MVS gives Ba2Er2O5 (C2/m) a magnetic moment per atom of 0.67 μ_B/atom.

TASK gives Ti6In2ON (Fm-3m) a magnetic moment per atom of 0.74 μ_B/atom.

vdW-DF-cx gives PtCo2Pd (P4mm) (same cell size and shape as FeCo2Pd) a magnetic moment per atom of 0.97 μ_B/atom.

LDA (VWN) gives RhNiCu2 (Fm-3m) (same cell size and shape as RhNiZn2) a magnetic moment per atom of 0.30 μ_B/atom.

PBEsol predicts that alpha-Co (P6_3/mmc) (shear strain of +3% between the [1-100] and [0001] directions) has a magnetic moment per atom of 1.58 μ_B/atom. Experimentally, unstrained Co (P63/mmc) has a saturation moment per atom of 1.74 μB.

HSEsol gives FePt2Ni (P4/mmm) (-2.25% strain applied along the [001] axis) a magnetic moment per atom of 1.42 μ_B/atom.

LDA gives CrRh3 (Pm-3m) a magnetic moment per atom of 0.28 μ_B/atom.

PBEsol predicts that Ti3AuRh2 (P4/mmm) has a magnetic moment per atom of 0.04 μ_B/atom.

WC gives hexagonal Ni3In (-2.4% strain applied along the [1-100] axis) a magnetic moment per atom of 0.13 μ_B/atom.

LDA predicts that Mn2AlB2 MAB phase has a magnetic moment per atom of 0.13 μ_B/atom.

HSE06 gives LaTiO (P4/nmm) a magnetic moment per atom of 0.35 μ_B/atom.

PBEsol+SOC predicts that HfRuVSi2 (I-4m2) has a magnetic moment per atom of 0.13 μ_B/atom.

SCAN gives SnV3CGe3 (P3m1) (on the lattice of SnSi3CGe3) a magnetic moment per atom of 0.38 μ_B/atom.

r²SCAN+rVV10 predicts that Co3RhFe2Ga2 (Fmmm) has a magnetic moment per atom of 1.26 μ_B/atom.

PBE0 gives Cu2NiSiO4 (P2/m) a magnetic moment per atom of 0.25 μ_B/atom.

r²SCAN predicts that Zr6Cr3Ir2Au (Cmmm) has a magnetic moment per atom of 0.28 μ_B/atom.

vdW-DF gives Ni3Cu (P4/mmm) a magnetic moment per atom of 0.40 μ_B/atom.

HSE06+D3(BJ) predicts that VTi2Se6 (R-3) (same cell size and shape as SnTi2Se6) has a magnetic moment per atom of 0.11 μ_B/atom.

DD-r²SCANH gives GdCuO2 (P63/mmc) (at 3 GPa) a magnetic moment per atom of 1.75 μ_B/atom.

r²SCAN gives CaMn2As2 (P-3m1) (+3% biaxial strain in the (0001) plane) (remark: not the ground state) a magnetic moment per atom of 1.98 μ_B/atom.

LDA predicts that Mo3Co2Ni (P-6m2) has a magnetic moment per atom of 0.11 μ_B/atom.

r²SCAN-L predicts that La2FeZnO6 (R-3) (P = 15 GPa) has a magnetic moment per atom of 0.20 μ_B/atom.

r²SCAN gives MnGa2Se4 (I-4) (-1.2% biaxial strain parallel to (001)) a magnetic moment per atom of 0.71 μ_B/atom.

HSE06 gives CsNaCrCl6 (P312) a magnetic moment per atom of 0.22 μ_B/atom.